Relaxed structures from a DFT study of these cases, among others:
- the reaction 1/2 F2(g) → F(surface) on initially bare Cu(100), after adsorbing 1.0 F per nm²
- the reaction F(g) → F(surface) on initially bare Cu(100), after adsorbing 1.0 F per nm²
- the reaction HF(g) → F(surface) + 1/2 H2(g) on initially bare Cu(100), after adsorbing 1.0 F per nm²
- the removal of one surface atom as Cu(g) on initially bare Cu(100), after adsorbing 1.0 F per nm²
- the removal of one surface atom as CuF(g) on initially bare Cu(100), after adsorbing 1.0 F per nm²
- the removal of one surface atom as Cu(g) on bare Cu(100)
- the reaction 1/2 F2(g) → F(surface) on initially bare Cu(100), after adsorbing 3.9 F per nm²
- the reaction F(g) → F(surface) on initially bare Cu(100), after adsorbing 3.9 F per nm²

They can include metastable forms and reference structures, such as a clean host or a free molecule. Learned potentials proposed many of the starting structures, and made any amorphous part.

The surface at one coverage (Cu80F), relaxed in r2SCAN+rVV10 with the first 32 atoms held:
81
Lattice="10.07 0 0 0 10.07 0 0 0 27" pbc="T T F"
Cu 1.259 1.259 2
Cu 3.776 1.259 2
Cu 6.294 1.259 2
Cu 8.811 1.259 2
Cu 1.259 3.776 2
Cu 3.776 3.776 2
Cu 6.294 3.776 2
Cu 8.811 3.776 2
Cu 1.259 6.294 2
Cu 3.776 6.294 2
Cu 6.294 6.294 2
Cu 8.811 6.294 2
Cu 1.259 8.811 2
Cu 3.776 8.811 2
Cu 6.294 8.811 2
Cu 8.811 8.811 2
Cu 0 0 3.78
Cu 2.518 0 3.78
Cu 5.035 0 3.78
Cu 7.552 0 3.78
Cu 0 2.518 3.78
Cu 2.518 2.518 3.78
Cu 5.035 2.518 3.78
Cu 7.552 2.518 3.78
Cu 0 5.035 3.78
Cu 2.518 5.035 3.78
Cu 5.035 5.035 3.78
Cu 7.552 5.035 3.78
Cu 0 7.552 3.78
Cu 2.518 7.552 3.78
Cu 5.035 7.552 3.78
Cu 7.552 7.552 3.78
Cu 1.261 1.259 5.56
Cu 3.774 1.259 5.56
Cu 6.294 1.259 5.563
Cu 8.811 1.259 5.563
Cu 1.254 3.781 5.567
Cu 3.781 3.781 5.567
Cu 6.294 3.783 5.564
Cu 8.811 3.783 5.564
Cu 1.256 6.294 5.564
Cu 3.779 6.294 5.564
Cu 6.298 6.294 5.566
Cu 8.807 6.294 5.566
Cu 1.254 8.806 5.567
Cu 3.781 8.806 5.567
Cu 6.294 8.805 5.564
Cu 8.811 8.805 5.564
Cu 0.006 -0.001 7.342
Cu 2.518 0 7.349
Cu 5.03 -0.001 7.342
Cu 0.006 2.518 7.342
Cu 2.518 2.517 7.349
Cu 5.029 2.518 7.342
Cu 7.552 2.522 7.342
Cu 2.518 5.031 7.34
Cu 2.518 7.556 7.34
Cu 7.553 10.066 7.341
Cu 5.053 5.049 7.372
Cu 7.552 5.049 7.373
Cu 10.052 5.049 7.372
Cu 5.053 7.538 7.373
Cu 7.553 7.539 7.373
Cu 10.052 7.538 7.373
Cu 1.258 1.258 9.079
Cu 3.778 1.258 9.079
Cu 6.295 1.259 9.072
Cu 8.81 1.259 9.072
Cu 6.282 3.739 9.067
Cu 8.822 3.739 9.067
Cu 1.262 3.777 9.076
Cu 3.773 3.777 9.076
Cu 1.283 6.294 9.072
Cu 3.752 6.294 9.072
Cu 1.262 8.81 9.076
Cu 3.773 8.81 9.076
Cu 6.283 8.849 9.067
Cu 8.822 8.849 9.067
Cu 6.226 6.295 9.186
Cu 8.879 6.295 9.186
F 7.552 6.287 10.611

The surface at one coverage (Cu80F4), relaxed in r2SCAN+rVV10 with the first 32 atoms held:
84
Lattice="10.07 0 0 0 10.07 0 0 0 27" pbc="T T F"
Cu 1.259 1.259 2
Cu 3.776 1.259 2
Cu 6.294 1.259 2
Cu 8.811 1.259 2
Cu 1.259 3.776 2
Cu 3.776 3.776 2
Cu 6.294 3.776 2
Cu 8.811 3.776 2
Cu 1.259 6.294 2
Cu 3.776 6.294 2
Cu 6.294 6.294 2
Cu 8.811 6.294 2
Cu 1.259 8.811 2
Cu 3.776 8.811 2
Cu 6.294 8.811 2
Cu 8.811 8.811 2
Cu 0 0 3.78
Cu 2.518 0 3.78
Cu 5.035 0 3.78
Cu 7.552 0 3.78
Cu 0 2.518 3.78
Cu 2.518 2.518 3.78
Cu 5.035 2.518 3.78
Cu 7.552 2.518 3.78
Cu 0 5.035 3.78
Cu 2.518 5.035 3.78
Cu 5.035 5.035 3.78
Cu 7.552 5.035 3.78
Cu 0 7.552 3.78
Cu 2.518 7.552 3.78
Cu 5.035 7.552 3.78
Cu 7.552 7.552 3.78
Cu 3.778 1.25 5.561
Cu 1.257 1.261 5.561
Cu 6.292 1.258 5.563
Cu 8.81 1.258 5.568
Cu 1.256 3.769 5.561
Cu 3.78 3.78 5.56
Cu 6.293 3.772 5.566
Cu 8.811 3.778 5.566
Cu 1.26 6.294 5.563
Cu 3.779 6.294 5.558
Cu 6.294 6.295 5.566
Cu 8.81 6.285 5.56
Cu 1.26 8.818 5.561
Cu 3.779 8.816 5.56
Cu 6.292 8.813 5.566
Cu 8.809 8.818 5.562
Cu 2.517 2.502 7.347
Cu 5.005 2.497 7.342
Cu 7.573 2.521 7.339
Cu 2.503 5.018 7.332
Cu 5.051 5.061 7.342
Cu 7.532 7.547 7.346
Cu 10.065 7.548 7.304
Cu 2.541 7.572 7.336
Cu 0.003 0.04 7.362
Cu 2.523 0.017 7.364
Cu 0.005 2.522 7.375
Cu 0.002 4.997 7.372
Cu 7.556 5.038 7.375
Cu 5.039 7.569 7.376
Cu 5.028 10.045 7.375
Cu 7.546 10.065 7.368
Cu 6.289 1.284 9.034
Cu 6.256 3.756 9.038
Cu 1.26 6.321 9.045
Cu 3.739 6.268 9.046
Cu 8.854 6.312 9.047
Cu 1.222 8.781 9.038
Cu 8.85 8.797 9.039
Cu 1.231 1.191 9.14
Cu 3.811 3.812 9.055
Cu 1.277 3.859 9.149
Cu 8.768 1.183 9.162
Cu 3.812 1.323 9.179
Cu 8.771 3.848 9.165
Cu 6.293 6.215 9.168
Cu 3.721 8.745 9.157
Cu 6.343 8.868 9.164
F 1.868 2.505 10.441
F 8.834 2.516 10.561
F 6.291 7.547 10.573
F 3.898 10.044 10.569

The surface at one coverage (Cu80F4), relaxed in r2SCAN+rVV10 with the first 32 atoms held:
84
Lattice="10.07 0 0 0 10.07 0 0 0 27" pbc="T T F"
Cu 1.259 1.259 2
Cu 3.776 1.259 2
Cu 6.294 1.259 2
Cu 8.811 1.259 2
Cu 1.259 3.776 2
Cu 3.776 3.776 2
Cu 6.294 3.776 2
Cu 8.811 3.776 2
Cu 1.259 6.294 2
Cu 3.776 6.294 2
Cu 6.294 6.294 2
Cu 8.811 6.294 2
Cu 1.259 8.811 2
Cu 3.776 8.811 2
Cu 6.294 8.811 2
Cu 8.811 8.811 2
Cu 0 0 3.78
Cu 2.518 0 3.78
Cu 5.035 0 3.78
Cu 7.552 0 3.78
Cu 0 2.518 3.78
Cu 2.518 2.518 3.78
Cu 5.035 2.518 3.78
Cu 7.552 2.518 3.78
Cu 0 5.035 3.78
Cu 2.518 5.035 3.78
Cu 5.035 5.035 3.78
Cu 7.552 5.035 3.78
Cu 0 7.552 3.78
Cu 2.518 7.552 3.78
Cu 5.035 7.552 3.78
Cu 7.552 7.552 3.78
Cu 8.802 8.801 5.548
Cu 1.267 1.267 5.559
Cu 3.781 1.259 5.565
Cu 6.298 1.254 5.56
Cu 8.809 1.266 5.553
Cu 1.259 3.781 5.565
Cu 3.768 3.768 5.569
Cu 6.307 3.768 5.564
Cu 8.81 3.775 5.565
Cu 1.255 6.298 5.561
Cu 3.768 6.307 5.565
Cu 6.296 6.295 5.556
Cu 8.806 6.292 5.56
Cu 1.267 8.808 5.553
Cu 3.775 8.81 5.565
Cu 6.293 8.805 5.56
Cu 2.497 0.004 7.338
Cu 5.059 0 7.331
Cu 0.004 2.496 7.338
Cu 5.024 5.024 7.296
Cu 0 5.058 7.332
Cu 10.052 7.578 7.33
Cu 7.58 10.051 7.33
Cu 10.06 10.059 7.312
Cu 2.529 2.529 7.365
Cu 5.06 2.519 7.37
Cu 7.553 2.487 7.379
Cu 7.543 5.04 7.352
Cu 2.519 5.06 7.371
Cu 5.041 7.542 7.352
Cu 2.489 7.552 7.379
Cu 7.554 7.552 7.383
Cu 3.791 1.243 9.043
Cu 1.243 3.792 9.044
Cu 8.827 3.768 9.036
Cu 3.77 8.827 9.036
Cu 1.32 1.321 9.11
Cu 6.281 1.265 9.127
Cu 8.835 1.299 9.124
Cu 3.745 3.744 9.113
Cu 6.334 3.751 9.103
Cu 8.759 6.228 9.111
Cu 1.264 6.282 9.128
Cu 3.751 6.335 9.105
Cu 6.288 6.288 9.091
Cu 1.302 8.836 9.123
Cu 6.232 8.76 9.111
Cu 8.794 8.79 9.156
F 0.132 0.126 10.315
F 5.006 5.014 10.315
F 9.979 7.24 10.372
F 7.249 9.985 10.37

The surface at one coverage (Cu80F8), relaxed in r2SCAN+rVV10 with the first 32 atoms held:
88
Lattice="10.07 0 0 0 10.07 0 0 0 27" pbc="T T F"
Cu 1.259 1.259 2
Cu 3.776 1.259 2
Cu 6.294 1.259 2
Cu 8.811 1.259 2
Cu 1.259 3.776 2
Cu 3.776 3.776 2
Cu 6.294 3.776 2
Cu 8.811 3.776 2
Cu 1.259 6.294 2
Cu 3.776 6.294 2
Cu 6.294 6.294 2
Cu 8.811 6.294 2
Cu 1.259 8.811 2
Cu 3.776 8.811 2
Cu 6.294 8.811 2
Cu 8.811 8.811 2
Cu 0 0 3.78
Cu 2.518 0 3.78
Cu 5.035 0 3.78
Cu 7.552 0 3.78
Cu 0 2.518 3.78
Cu 2.518 2.518 3.78
Cu 5.035 2.518 3.78
Cu 7.552 2.518 3.78
Cu 0 5.035 3.78
Cu 2.518 5.035 3.78
Cu 5.035 5.035 3.78
Cu 7.552 5.035 3.78
Cu 0 7.552 3.78
Cu 2.518 7.552 3.78
Cu 5.035 7.552 3.78
Cu 7.552 7.552 3.78
Cu 1.261 1.263 5.561
Cu 3.774 1.263 5.56
Cu 6.297 1.262 5.561
Cu 8.809 1.262 5.561
Cu 1.262 3.773 5.559
Cu 3.774 3.773 5.559
Cu 6.296 3.772 5.559
Cu 8.808 3.772 5.559
Cu 1.257 6.298 5.56
Cu 3.779 6.298 5.561
Cu 6.291 6.297 5.561
Cu 8.814 6.298 5.56
Cu 1.256 8.808 5.559
Cu 3.78 8.807 5.559
Cu 6.291 8.807 5.56
Cu 8.814 8.808 5.559
Cu 0 0.014 7.338
Cu 5.035 0.013 7.337
Cu 2.517 2.52 7.343
Cu 7.553 2.519 7.343
Cu 0 5.019 7.333
Cu 2.517 5.049 7.337
Cu 5.035 5.019 7.334
Cu 7.552 5.048 7.336
Cu 0 7.555 7.342
Cu 5.035 7.553 7.343
Cu 2.518 10.055 7.333
Cu 7.553 10.053 7.335
Cu 0 2.52 7.376
Cu 5.035 2.517 7.376
Cu 2.518 7.556 7.376
Cu 7.553 7.551 7.376
Cu 1.214 1.278 9.109
Cu 3.821 1.277 9.112
Cu 6.25 1.269 9.114
Cu 8.857 1.272 9.112
Cu 1.215 3.772 9.12
Cu 3.819 3.771 9.117
Cu 6.248 3.763 9.116
Cu 8.854 3.766 9.118
Cu 1.305 6.313 9.108
Cu 3.731 6.31 9.11
Cu 6.338 6.306 9.115
Cu 8.768 6.31 9.113
Cu 1.301 8.806 9.12
Cu 3.733 8.803 9.12
Cu 6.338 8.8 9.114
Cu 8.767 8.804 9.116
F 2.515 0.835 10.45
F 7.556 0.946 10.477
F 2.52 3.872 10.51
F 7.548 3.979 10.496
F 0.007 5.889 10.454
F 5.029 5.944 10.468
F 10.064 8.928 10.507
F 5.041 8.98 10.501

The surface at one coverage (Cu80F8), relaxed in r2SCAN+rVV10 with the first 32 atoms held:
88
Lattice="10.07 0 0 0 10.07 0 0 0 27" pbc="T T F"
Cu 1.259 1.259 2
Cu 3.776 1.259 2
Cu 6.294 1.259 2
Cu 8.811 1.259 2
Cu 1.259 3.776 2
Cu 3.776 3.776 2
Cu 6.294 3.776 2
Cu 8.811 3.776 2
Cu 1.259 6.294 2
Cu 3.776 6.294 2
Cu 6.294 6.294 2
Cu 8.811 6.294 2
Cu 1.259 8.811 2
Cu 3.776 8.811 2
Cu 6.294 8.811 2
Cu 8.811 8.811 2
Cu 0 0 3.78
Cu 2.518 0 3.78
Cu 5.035 0 3.78
Cu 7.552 0 3.78
Cu 0 2.518 3.78
Cu 2.518 2.518 3.78
Cu 5.035 2.518 3.78
Cu 7.552 2.518 3.78
Cu 0 5.035 3.78
Cu 2.518 5.035 3.78
Cu 5.035 5.035 3.78
Cu 7.552 5.035 3.78
Cu 0 7.552 3.78
Cu 2.518 7.552 3.78
Cu 5.035 7.552 3.78
Cu 7.552 7.552 3.78
Cu 1.259 1.258 5.558
Cu 3.776 1.259 5.559
Cu 6.294 1.259 5.559
Cu 8.811 1.258 5.558
Cu 1.259 3.776 5.558
Cu 3.777 3.776 5.558
Cu 6.294 3.776 5.558
Cu 8.812 3.776 5.558
Cu 1.259 6.293 5.558
Cu 3.777 6.294 5.558
Cu 6.294 6.294 5.559
Cu 8.811 6.293 5.558
Cu 1.258 8.811 5.558
Cu 3.776 8.811 5.558
Cu 6.293 8.811 5.558
Cu 8.811 8.81 5.558
Cu 2.516 -0.001 7.341
Cu 5.034 0.001 7.349
Cu 7.552 -0.001 7.341
Cu 0.001 2.516 7.341
Cu 2.518 2.518 7.349
Cu 5.035 2.518 7.341
Cu 7.553 2.517 7.349
Cu 0.001 5.034 7.349
Cu 2.519 5.035 7.341
Cu 5.036 5.036 7.349
Cu 7.553 5.034 7.341
Cu -0.001 7.55 7.34
Cu 2.518 7.552 7.349
Cu 5.035 7.554 7.342
Cu 7.552 7.552 7.349
Cu -0.001 10.069 7.349
Cu 1.257 1.256 9.11
Cu 3.774 1.262 9.111
Cu 6.292 1.259 9.111
Cu 8.81 1.258 9.111
Cu 1.262 3.775 9.111
Cu 3.779 3.779 9.111
Cu 6.297 3.777 9.111
Cu 8.814 3.775 9.111
Cu 1.258 6.292 9.11
Cu 3.776 6.297 9.111
Cu 6.293 6.295 9.112
Cu 8.812 6.292 9.11
Cu 1.259 8.809 9.11
Cu 3.775 8.814 9.111
Cu 6.294 8.812 9.111
Cu 8.811 8.81 9.111
F 2.531 0.01 10.347
F 7.548 0.003 10.347
F 5.041 2.528 10.347
F 10.064 2.52 10.346
F 2.513 5.035 10.346
F 7.553 5.046 10.347
F 0.002 7.567 10.347
F 5.033 7.55 10.347

The surface at one coverage (Cu80F12, net moment 0.8 μB), relaxed in r2SCAN+rVV10 with the first 32 atoms held:
92
Lattice="10.07 0 0 0 10.07 0 0 0 27" pbc="T T F"
Cu 1.259 1.259 2
Cu 3.776 1.259 2
Cu 6.294 1.259 2
Cu 8.811 1.259 2
Cu 1.259 3.776 2
Cu 3.776 3.776 2
Cu 6.294 3.776 2
Cu 8.811 3.776 2
Cu 1.259 6.294 2
Cu 3.776 6.294 2
Cu 6.294 6.294 2
Cu 8.811 6.294 2
Cu 1.259 8.811 2
Cu 3.776 8.811 2
Cu 6.294 8.811 2
Cu 8.811 8.811 2
Cu 0 0 3.78
Cu 2.518 0 3.78
Cu 5.035 0 3.78
Cu 7.552 0 3.78
Cu 0 2.518 3.78
Cu 2.518 2.518 3.78
Cu 5.035 2.518 3.78
Cu 7.552 2.518 3.78
Cu 0 5.035 3.78
Cu 2.518 5.035 3.78
Cu 5.035 5.035 3.78
Cu 7.552 5.035 3.78
Cu 0 7.552 3.78
Cu 2.518 7.552 3.78
Cu 5.035 7.552 3.78
Cu 7.552 7.552 3.78
Cu 1.259 1.259 5.562
Cu 3.777 1.266 5.569
Cu 6.294 1.259 5.566
Cu 8.811 1.252 5.569
Cu 1.264 3.781 5.565
Cu 3.786 3.777 5.553
Cu 6.301 3.776 5.569
Cu 8.812 3.767 5.553
Cu 1.259 6.294 5.575
Cu 3.772 6.299 5.565
Cu 6.294 6.294 5.562
Cu 8.816 6.288 5.565
Cu 1.253 8.807 5.565
Cu 3.775 8.82 5.553
Cu 6.287 8.812 5.569
Cu 8.802 8.81 5.553
Cu 2.531 2.535 7.328
Cu 7.57 5.021 7.328
Cu 5.018 7.566 7.328
Cu 7.555 7.562 7.35
Cu 2.527 10.068 7.35
Cu 10.056 10.053 7.328
Cu 5.027 0.022 7.36
Cu 5.057 2.525 7.36
Cu 7.56 2.495 7.36
Cu 10.061 2.52 7.35
Cu 0.018 5.024 7.351
Cu 5.032 5.026 7.35
Cu 2.529 5.053 7.351
Cu 10.059 7.535 7.351
Cu 2.5 7.564 7.351
Cu 7.53 10.063 7.36
Cu 8.845 1.211 9.121
Cu 1.258 1.259 9.065
Cu 3.741 1.307 9.121
Cu 1.284 3.779 9.075
Cu 6.343 3.811 9.121
Cu 3.774 6.318 9.075
Cu 6.293 6.294 9.065
Cu 8.813 6.268 9.075
Cu 1.234 8.81 9.075
Cu 6.247 8.777 9.121
Cu 6.293 1.259 9.229
Cu 3.779 3.838 9.17
Cu 8.874 3.774 9.17
Cu 8.809 8.749 9.17
Cu 3.715 8.814 9.17
F 0.185 0.092 10.313
F 4.696 0.064 10.342
F 2.334 2.427 10.313
F 7.893 2.456 10.342
F 5.099 2.859 10.342
F 7.461 5.221 10.313
F 5.126 7.37 10.312
F 7.49 9.731 10.342
F 0.283 4.659 10.584
F 2.894 5.318 10.583
F 9.693 7.27 10.582
F 2.234 7.93 10.584
Cu 1.258 6.294 10.734

The surface at one coverage (Cu80F12, net moment 0.8 μB), relaxed in r2SCAN+rVV10 with the first 32 atoms held:
92
Lattice="10.07 0 0 0 10.07 0 0 0 27" pbc="T T F"
Cu 1.259 1.259 2
Cu 3.776 1.259 2
Cu 6.294 1.259 2
Cu 8.811 1.259 2
Cu 1.259 3.776 2
Cu 3.776 3.776 2
Cu 6.294 3.776 2
Cu 8.811 3.776 2
Cu 1.259 6.294 2
Cu 3.776 6.294 2
Cu 6.294 6.294 2
Cu 8.811 6.294 2
Cu 1.259 8.811 2
Cu 3.776 8.811 2
Cu 6.294 8.811 2
Cu 8.811 8.811 2
Cu 0 0 3.78
Cu 2.518 0 3.78
Cu 5.035 0 3.78
Cu 7.552 0 3.78
Cu 0 2.518 3.78
Cu 2.518 2.518 3.78
Cu 5.035 2.518 3.78
Cu 7.552 2.518 3.78
Cu 0 5.035 3.78
Cu 2.518 5.035 3.78
Cu 5.035 5.035 3.78
Cu 7.552 5.035 3.78
Cu 0 7.552 3.78
Cu 2.518 7.552 3.78
Cu 5.035 7.552 3.78
Cu 7.552 7.552 3.78
Cu 1.259 1.25 5.553
Cu 3.782 1.263 5.565
Cu 6.303 1.258 5.553
Cu 8.818 1.259 5.568
Cu 1.263 3.772 5.565
Cu 3.776 3.776 5.576
Cu 6.289 3.781 5.565
Cu 8.811 3.776 5.562
Cu 1.25 6.294 5.552
Cu 3.771 6.289 5.565
Cu 6.293 6.302 5.553
Cu 8.805 6.294 5.568
Cu 1.258 8.805 5.568
Cu 3.776 8.811 5.561
Cu 6.294 8.817 5.568
Cu 8.811 8.811 5.565
Cu 2.508 0.004 7.349
Cu 5.048 0.015 7.329
Cu 0.017 2.507 7.329
Cu 2.535 2.507 7.35
Cu 7.55 2.506 7.35
Cu 0.003 5.047 7.349
Cu 7.537 5.046 7.329
Cu 2.504 7.537 7.329
Cu 5.044 7.549 7.348
Cu 7.573 0.006 7.359
Cu 5.047 2.532 7.351
Cu 2.506 5.02 7.35
Cu 5.018 5.044 7.35
Cu 10.049 7.547 7.359
Cu 7.546 7.572 7.359
Cu 0.006 10.05 7.36
Cu 3.799 1.264 9.075
Cu 8.857 1.295 9.119
Cu 1.264 3.756 9.074
Cu 6.291 3.796 9.075
Cu 8.813 3.776 9.065
Cu 3.753 6.289 9.075
Cu 8.764 6.259 9.121
Cu 1.293 8.77 9.118
Cu 3.776 8.812 9.066
Cu 6.26 8.851 9.118
Cu 1.319 1.262 9.17
Cu 6.294 1.315 9.172
Cu 1.258 6.237 9.171
Cu 6.232 6.289 9.168
Cu 8.812 8.812 9.228
F 7.623 0.327 10.338
F 9.98 2.702 10.311
F 7.647 4.845 10.313
F 10.004 7.22 10.339
F 2.701 7.642 10.31
F 7.205 7.606 10.341
F 0.352 10.011 10.343
F 4.856 9.98 10.31
F 2.8 2.142 10.588
F 5.413 2.796 10.587
F 2.144 4.755 10.585
F 4.755 5.41 10.585
Cu 3.778 3.775 10.734

The surface at one coverage (Cu80F16, net moment 3.2 μB), relaxed in r2SCAN+rVV10 with the first 32 atoms held:
96
Lattice="10.07 0 0 0 10.07 0 0 0 27" pbc="T T F"
Cu 1.259 1.259 2
Cu 3.776 1.259 2
Cu 6.294 1.259 2
Cu 8.811 1.259 2
Cu 1.259 3.776 2
Cu 3.776 3.776 2
Cu 6.294 3.776 2
Cu 8.811 3.776 2
Cu 1.259 6.294 2
Cu 3.776 6.294 2
Cu 6.294 6.294 2
Cu 8.811 6.294 2
Cu 1.259 8.811 2
Cu 3.776 8.811 2
Cu 6.294 8.811 2
Cu 8.811 8.811 2
Cu 0 0 3.78
Cu 2.518 0 3.78
Cu 5.035 0 3.78
Cu 7.552 0 3.78
Cu 0 2.518 3.78
Cu 2.518 2.518 3.78
Cu 5.035 2.518 3.78
Cu 7.552 2.518 3.78
Cu 0 5.035 3.78
Cu 2.518 5.035 3.78
Cu 5.035 5.035 3.78
Cu 7.552 5.035 3.78
Cu 0 7.552 3.78
Cu 2.518 7.552 3.78
Cu 5.035 7.552 3.78
Cu 7.552 7.552 3.78
Cu 1.238 1.251 5.538
Cu 8.835 6.322 5.536
Cu 1.279 8.788 5.548
Cu 3.784 1.248 5.585
Cu 6.275 1.279 5.597
Cu 8.786 1.278 5.573
Cu 1.262 3.775 5.553
Cu 3.782 3.757 5.583
Cu 6.287 3.771 5.593
Cu 8.796 3.776 5.57
Cu 1.27 6.294 5.552
Cu 3.798 6.266 5.569
Cu 6.294 6.299 5.578
Cu 3.778 8.782 5.554
Cu 6.286 8.831 5.577
Cu 8.805 8.841 5.555
Cu 2.466 2.46 7.325
Cu 10.044 2.528 7.334
Cu 2.527 5.005 7.316
Cu 0.009 5.055 7.338
Cu 7.608 5.107 7.301
Cu 0.019 7.576 7.32
Cu 7.583 7.614 7.321
Cu 2.494 10.027 7.325
Cu 0.003 10.068 7.282
Cu 7.538 0.049 7.373
Cu 4.975 2.47 7.423
Cu 7.537 2.586 7.38
Cu 5.066 5.018 7.376
Cu 2.566 7.502 7.366
Cu 5.038 7.522 7.385
Cu 5.004 10.039 7.357
F 7.319 1.48 9.049
F 5.056 3.712 9.018
Cu 1.237 3.756 9.044
Cu 6.37 6.312 9.045
Cu 1.114 1.189 9.088
Cu 3.66 1.182 9.067
Cu 8.803 3.887 9.052
Cu 1.323 6.213 9.079
Cu 8.899 6.41 9.14
Cu 1.264 8.728 9.091
Cu 6.31 8.822 9.075
Cu 8.878 8.991 9.105
Cu 3.786 6.197 9.178
Cu 3.798 8.714 9.154
F 9.736 0.402 10.319
F 7.512 4.949 10.31
F 7.684 7.801 10.251
F 2.479 9.711 10.333
F 0.35 7.339 10.372
F 1.81 2.503 10.528
F 2.495 5.065 10.477
F 9.404 3.131 10.735
F 5.162 5.998 10.655
F 5.195 9.264 10.676
F 4.271 1.742 10.893
Cu 8.482 1.595 11.155
Cu 5.864 0.859 11.335
Cu 3.251 3.429 11.299
Cu 6.005 4.352 11.288
F 6.798 2.601 11.686
F 7.519 0.148 11.827
F 4.575 4.025 12.446

The surface at one coverage (Cu80F16, net moment 1 μB), relaxed in r2SCAN+rVV10 with the first 32 atoms held:
96
Lattice="10.07 0 0 0 10.07 0 0 0 27" pbc="T T F"
Cu 1.259 1.259 2
Cu 3.776 1.259 2
Cu 6.294 1.259 2
Cu 8.811 1.259 2
Cu 1.259 3.776 2
Cu 3.776 3.776 2
Cu 6.294 3.776 2
Cu 8.811 3.776 2
Cu 1.259 6.294 2
Cu 3.776 6.294 2
Cu 6.294 6.294 2
Cu 8.811 6.294 2
Cu 1.259 8.811 2
Cu 3.776 8.811 2
Cu 6.294 8.811 2
Cu 8.811 8.811 2
Cu 0 0 3.78
Cu 2.518 0 3.78
Cu 5.035 0 3.78
Cu 7.552 0 3.78
Cu 0 2.518 3.78
Cu 2.518 2.518 3.78
Cu 5.035 2.518 3.78
Cu 7.552 2.518 3.78
Cu 0 5.035 3.78
Cu 2.518 5.035 3.78
Cu 5.035 5.035 3.78
Cu 7.552 5.035 3.78
Cu 0 7.552 3.78
Cu 2.518 7.552 3.78
Cu 5.035 7.552 3.78
Cu 7.552 7.552 3.78
Cu 1.259 6.284 5.55
Cu 3.78 6.304 5.549
Cu 6.306 6.289 5.545
Cu 8.8 1.246 5.574
Cu 1.249 1.261 5.556
Cu 3.789 1.266 5.606
Cu 6.276 1.252 5.589
Cu 1.253 3.774 5.56
Cu 3.765 3.793 5.552
Cu 6.284 3.77 5.569
Cu 8.803 3.756 5.564
Cu 8.826 6.271 5.551
Cu 1.269 8.816 5.555
Cu 3.794 8.844 5.586
Cu 6.289 8.829 5.579
Cu 8.819 8.806 5.563
Cu 2.493 0.017 7.341
Cu 10.043 2.479 7.35
Cu 2.488 2.553 7.346
Cu 0.006 5.007 7.331
Cu 7.541 5.019 7.348
Cu 2.535 5.062 7.34
Cu 0.03 7.536 7.334
Cu 7.573 7.518 7.304
Cu 2.533 7.57 7.301
Cu 5.062 7.561 7.3
Cu 7.602 9.983 7.326
Cu 7.529 2.534 7.357
Cu 4.995 2.613 7.358
Cu 5.04 5.083 7.361
Cu 0.017 10.035 7.386
Cu 5.036 10.053 7.449
F 6.722 0.984 8.797
Cu 3.695 1.357 9.036
Cu 1.229 3.724 9.086
Cu 8.805 3.737 9.118
Cu 1.287 6.256 9.107
Cu 8.852 6.263 9.073
Cu 6.315 6.376 9.098
Cu 3.781 6.485 9.086
Cu 8.852 8.747 9.107
Cu 1.365 8.771 9.126
Cu 1.231 1.228 9.156
Cu 8.799 1.215 9.189
Cu 6.288 3.798 9.155
Cu 3.747 3.9 9.187
F 4.635 9.781 9.511
F 7.155 7.801 10.221
F 10.034 2.519 10.339
F 4.99 5.38 10.288
F 0.052 7.434 10.297
F 2.136 4.904 10.361
F 8.022 5.045 10.37
F 2.911 7.696 10.418
F 3.798 2.552 10.703
F 8.426 9.95 10.694
F 1.909 10.061 10.654
F 6.441 2.805 10.793
Cu 3.506 9.209 11.394
Cu 6.759 9.254 11.354
Cu 5.21 1.726 11.671
F 5.157 8.431 11.879
F 3.891 0.638 12.433
F 6.549 0.677 12.437
